r²SCAN gives P on Si's site with added H near the interface of SiO2 on Si0.75Ge0.25(001) strained to Si (3.5 Å into the Si0.75Ge0.25 from interface 1) (remark: one site in one model; the passivant doesn't stay bonded at the defect; not checked against measurements) an Eb,H (positive if bound) w.r.t. interstitial H 8.3 Å into Si0.75Ge0.25 at EF = EV(Si0.75Ge0.25) of 0.16 eV, a binding energy of H (positive for bound) referenced to the H interstitial 8.3 Å deep in Si0.75Ge0.25, EF at midgap of Si0.75Ge0.25 of 0.65 eV and a binding energy (positive if bound) relative to interstitial H 8.3 Å into the Si0.75Ge0.25, Fermi level at the CBM of Si0.75Ge0.25 of 0.65 eV.